DFT results

With GGA-PBEsol, we obtain for MgCd2ZnTe4 [No. 25] a directional harmonic mean hole mass ⟨1/m_h*⟩⁻¹ of 0.219 m₀, a Hill shear modulus of 15.27 GPa, a Young's modulus E in the Hill approximation of 40.87 GPa, a Poisson's ratio ν_H in the Hill approximation of 0.338 and a polycrystalline longitudinal sound velocity of 3.434 km/s.
With GGA-PBEsol, we obtain for Pd3Al [I4/mmm] (remark: doubtful: two programs disagree under PBEsol) a n(193 nm) of 1.490.
With GGA-PBEsol, we obtain for Ga5AlSb3As3 [No. 156] a formation enthalpy of -0.18 eV per atom.
Calculations on UFeS3 [No. 63] (+1.6% uniaxial strain along [001]) with r²SCAN (remark: doubtful: it relaxed to a cell whose proportions differ from the given one's by over 8%) yield a volume of 19.3 A^3/atom.
Calculations on InGa3Sb2As2 [No. 156] with r²SCAN yield a mass per unit volume of 5.448 g/cm^3, a mean nearest-neighbor separation of 2.573 angstrom, a cell parameter a of 4.237 angstrom, a c-axis lattice parameter of 14.06 angstrom and a mean distance d_avg of the 4 nearest atoms from the Sb site of 2.671 angstrom.
Calculations on Sn2Mo2S3Se5 [No. 156] with r²SCAN+rVV10 yield a cell parameter a of 3.572 angstrom, a c-axis lattice parameter of 24.20 angstrom, a mass per unit volume of 5.713 g/cm^3 and a mean nearest-neighbor separation of 2.562 angstrom.
With GGA-PBEsol, we obtain for NbV4Rh [No. 216] (-3% uniaxial strain along [001]) a near-Fermi-level density of states (DOS, window half-width ≈ 0.2 eV) of 1.261 states/eV per atom, an energy relative to the unstrained structure of 7.448 meV per atom and a uniaxial stress (+ tensile, − compressive) of -5.573 GPa.
Calculations on CuAgAl2S3Te [No. 1] (P1 order with 50% unlike pairs) with GGA-PBEsol yield a volume of 21.6 A^3/atom.
Calculations on CsAlSe2 [No. 15] with LDA yield a CBM effective mass of 0.26 m₀.
Calculations on AlIn2GaP3Sb [No. 6] (+1.6% biaxial strain in the (001) plane) with HSE06 yield a volume of 25.7 A^3/atom.
Calculations on NaInAsH [No. 186] with PET-MAD-S 1.6 (machine-learned potential) yield a volume of 21.4 A^3/atom.
Calculations on Pd2AgSn [No. 123] with GGA-PBEsol yield a volume of 16.4 A^3/atom.